Calculated properties

## YSbO₄ [I4₁/amd]
r²SCAN+D3(BJ)-ATM results
reciprocal of the direction-averaged inverse hole effective mass: 1.797 m₀

## Zn₂Ba₂O₂SeTe [P3m1]
DFT-r2SCAN results
reciprocal of the direction-averaged inverse hole effective mass: 0.360 m₀

## Be₂STe [I-42d]
DFT-r2SCAN results
reciprocal of the direction-averaged inverse hole effective mass: 0.551 m₀

## W₄Zn₃CaO₁₆ [P2]
DFT (LDA) results
reciprocal of the direction-averaged inverse hole effective mass: 2.522 m₀